First-principles data

[LAK on r2SCAN geometries] a-In–Ga–Zn–O with cation ratio In:Ga:Zn = 10:1:1, O atom (bonded to 4 In; 3.09 Å from the defect) at interstitial H (charge +1; as a hydroxyl; nearest metals In at 2.6 Å, In at 2.7 Å, In at 2.8 Å, Ga at 3.0 Å and In at 3.2 Å) (remark: such values missed their lab check; a learned potential made the glass): ¹⁷O quadrupolar coupling constant C_Q = 2.13 MHz
[HSE06-D3(BJ)//r2SCAN+rVV10] fluorinated wurtzite ZnO(10-10), with 11.9 F per nm², reaction Zn* + 2 F* + TMEDA(g) → Zn vacancy + ZnF2(TMEDA)(g) (TMEDA = tetramethylethylenediamine) at a top Zn atom (originally bonded to 4 F and 1 O), 1.34 nm² cell (remark: not checked against measurements; the surface is metastable, as it has a lower form): ΔE_rxn per atom removed (overall reaction) = 0.82 eV
[transition-state theory on ωB97M-V//r2SCAN+rVV10] methylated amorphous SiO2 (a model of SiOCH), with 2.8 Si-CH3 and 1.4 OH per nm², bis(ethylcyclopentadienyl)ruthenium adsorbed on a full inhibitor layer of acetic acid (bound by AcOH + OH* → C2H3O2* + H2O; 0.7 per nm²), 1.45 nm² cell, gas at 10 Pa (remark: not checked against measurements; one patch of a glass that a learned potential made; the slab may have a lower form; with estimated vibrations): lg θ_eq for molecular adsorption at 250 °C, with no reactions considered = -7.6
[r2SCAN meta-GGA] a-In–Ga–Zn–O with cation ratio In:Ga:Zn = 2:1:1, In atom (bonded to 6 O; 3.86 Å from the defect) at an O vacancy holding two H (charge +2; as one H on metal and a hydroxyl; the missing O was bonded to 1 In, 1 Ga and 1 Zn; nearest metals Ga at 1.8 Å, Zn at 2.1 Å, In at 2.1 Å, Ga at 3.0 Å and Zn at 3.6 Å) (remark: such values missed their lab check, which had only other elements; a learned potential made the glass; includes a lasting rearrangement of the glass): indium-115 quadrupolar coupling C_Q = 224 MHz, η (EFG) = 0.16
[r2SCAN+rVV10//rev-vdW-DF2] Al(C2H5)2(acac) adsorbed on Al-terminated RuAl(100), acac: acetylacetonate (remark: the same calculation in rev-vdW-DF2 missed its lab check on binding energies): G_ads (harmonic), 10 Pa, 200 °C = -1.11 eV, G_ads (harmonic), 10 Pa, 300 °C = -0.77 eV, G_ads (harmonic), 10 Pa, 400 °C = -0.43 eV
[DFT (PBEsol)] Ga-doped wurtzite Al0.67Sc0.33N with Ga on 8.33% of cation sites, (0001) thin film, -1% epitaxial strain, one Al28Sc16Ga4N48 SQS supercell, lowest unconstrained path found for ferroelectric switching of 48 f.u. (remark: not checked against measurements): switching barrier E_b = 70.5 meV per formula unit
[PBEsol with a finer k-mesh on r2SCAN+rVV10 geometries] a shorted capacitor of wurtzite Al0.67Sc0.33N (0001) between Al-ended RhAl(001) electrodes, 8 cation planes thick, ordered alloy with zigzag chains of the rarer cation, CsCl-type RhAl strained to fit the film, abrupt single-domain model (remark: the same calculation in HSE06 missed its lab check; the electrode is strained by up to 5.3%; a band edge may be pinned at the Fermi level): electron SBH at the interface on the tail side of the polarization vector = 0.25 eV, electron injection barrier at the electrode to which the polarization points = 1.25 eV, Schottky barrier for holes Φ_Bp (P away from the contact) = 2.70 eV, hole barrier height for polarization directed toward the interface = 1.70 eV
[PBEsol with a finer k-mesh on r2SCAN+rVV10 geometries] a shorted capacitor of wurtzite AlN (0001) between NiSi2(110) electrodes, 8 cation planes thick, fluorite-type NiSi2 strained to fit the film, abrupt single-domain model (remark: the same calculation in HSE06 missed its lab check; an electrode reconstructed): electron SBH at the interface on the tail side of the polarization vector = 1.44 eV, electron injection barrier at the electrode to which the polarization points = 2.05 eV, Schottky barrier for holes Φ_Bp (P away from the contact) = 2.79 eV, hole barrier height for polarization directed toward the interface = 2.18 eV
[r2SCAN + T-matrix and Boltzmann transport] indium gallium zinc oxide (ZnInGaO4) (space group No. 160), vacancy on the O sublattice, ordered structure, O site coordinated by 3 Ga and 1 Zn, +2 charge state, electron-phonon scattering neglected, defect concentration 1×10²⁰ cm⁻³, T = 300 K, RTA (remark: this method missed its lab check on dopants that give free carriers; the defect's scattering is probably a little low; the change in the bonds probably reaches beyond the atoms calculated; the real, disordered material conducts heat much less well; a lower structure may have been missed; this charge state may not be the stable one): frequency below which phonons carry 50% of the heat = 1.4 THz, phonon mean free path (MFP) at which cumulative κ reaches 50% of the total = 230 nm
[r2SCAN ΔSCF] diamond cubic Si (space group Fd-3m), Bi on Si's site next to C on Si's site, charge -1, atom: Si with 3 Si at 2.31 to 2.34 Å and 1 Bi at 2.65 Å, 2.7 Å from the defect (remark: such values missed their lab check; one k-point can split like atoms by about 0.3 eV; the frozen core may make Si's shifts 10 to 20% too large): Si 2p core-level binding energy shift from the defect-free crystal = -0.51 eV, initial-state term of ΔE_B(Si 2p) (defective minus perfect crystal) = -0.34 eV, final-state contribution to the Si 2p core-level shift relative to the perfect crystal = -0.17 eV
[rev-vdW-DF2//r2SCAN+rVV10] amorphous WO3 with 4.1 OH per nm² (a model of tungsten's native oxide), carrying the product of O-H* + MoO2Cl2 → O-MoO2Cl* + HCl, reaction MoO2Cl* + H2 → MoHOCl(OH)*, A = 1.46 nm² per cell (remark: not checked against measurements; one patch of a glass that a learned potential made; the precursor's own reaction is doubtful): E_a from the adsorbed state = 1.78 eV, apparent barrier (transition state vs. separated reactants) = 1.74 eV, adsorbed-product state energy with respect to the isolated reactants = 0.63 eV
[r2SCAN with HSE06 band edges] boron carbide (B4C) (space group No. 8), interstitial O (O(i)), at the chemical-potential limit giving the lowest formation energy, Δμ(O) = -4.32 eV (elemental reference) (remark: a lower state may be missing; not checked against measurements): energy of formation for net charge 0 with the electron chemical potential at the VBM = 2.58 eV, energy of formation for net charge -2 with the electron chemical potential at the VBM = 10.50 eV, defect formation energy E^f for a mid-gap Fermi level = 2.58 eV